{"formula": "pristine tungsten (110) substrate", "case": "surface W atom (bonded to 10 W, and to Ru of the adsorbate; 0.1 Å above the adsorbate-free surface's top heavy atom) beside intact adsorbed RuCp2, coverage 0.88 per nm²", "xc": "r2SCAN+rVV10", "remark": "partly dissociated, with a bond stretched by over 18%", "shortest W-W bond distance [Å]": 2.70, "longest W–W bond length [Å]": 3.33, "r(W_surf–Ru_ads) [Å]": 2.79}